Simulation summary

At the r²SCAN+rVV10 level, an O vacancy near where SiO2 meets the (11-20) face of 4H-SiC (5.0 Å into the amorphous SiO2 from interface 1, total charge 0, reaction: Si-Si + H2 → Si-H + H-Si) (remark: one path at one site in one model; not checked against measurements) shows an energy change from the isolated neutral site and gaseous H2 to the initial state of 0.02 eV, a transition-state energy, E_TS, with the bare neutral site and H2 in the gas phase as the energy zero of 1.90 eV and an energy of the reaction-path end point relative to the neutral site and H2 at infinite separation of -1.07 eV. At the RPBE level, an O vacancy near the o-HfO2(100)/a-SiO2 interface (5.8 Å into the orthorhombic HfO2 from interface 1, total charge 0, reaction: among the atoms of the O vacancy + H2, a step that breaks Hf-H and forms Hf-H and Hf-H) (remark: one path at one site in one model; the start was held apart, and is no minimum; not checked against measurements) shows an energy change from the isolated neutral site and gaseous H2 to the initial state of -0.01 eV.